DFT results

lanthanum copper germanide LaCuGe2 (R-3m)
functional: HSE06
remark: without LO-TO splitting
highest optical phonon frequency at Γ: 197 cm^-1

Cu-Co compound CuCo5 (P-62m)
functional: GGA-PBEsol
cell volume per atom: 11 Å3/atom

Mn-Ga compound MnGa4 (Im-3m), +2% biaxial strain in the (001) plane
functional: GGA-PBEsol
cell volume per atom: 17 Å3/atom

Mn-Sn-Ni compound MnSnNi10 (C2/m)
functional: GGA-PBEsol
bulk modulus B0: 204 GPa

AsLa2Pt2Sb (C2/m)
functional: MACE-MPA-0 (machine-learned potential)
formation enthalpy: -1.2 eV/atom

mercury indium aluminum iodide Hg2InAlI4 (P1)
functional: r²SCAN
calculated bandgap energy: 2.1 eV

gold indium telluride AuInTe4 (C2/m), +3% biaxial strain in the (001) plane, other dimensions held
functional: r²SCAN
calculated bandgap energy: 0.0 eV

calcium cadmium fluoride CaCdF4 (P4/mmm), 1 + 1 superlattice
functional: HSE06+BSE
electron–hole binding energy of the lowest direct excitonic state: 1.169 eV
BSE refractive index at 589 nm: 1.630

La-Au-Ga compound La3AuGa2 (P4/mmm), -1.5% biaxial strain in the (001) plane
functional: r2SCAN+rVV10
cell volume per atom: 26 Å3/atom

Mg2HgZnTe4 (I-42m)
functional: PBEsol+U
cell volume per atom: 32 Å3/atom

CaCu2Ge2 (I4/mmm)
functional: HSE06
calculated bandgap energy: 0.0 eV

ScAuZnAl (F-43m)
functional: r²SCAN
remark: without LO-TO splitting
highest optical phonon frequency at Γ: 241 cm^-1